Computed values

## a Si vacancy with added 2 H near the interface of nitrided SiO2 on 4H-SiC(11-20), 2.2 Å into the 4H-SiC from interface 1
HISS results
remark: one site in one model; shallow levels aren't counted; the defect moves or rebonds away from this site; includes a wider rearrangement of the stack; a broken-symmetry spin state
favored charge state with the Fermi energy at the 4H-SiC VBM: 2 e
q at EF = E_CBM (4H-SiC): -2 e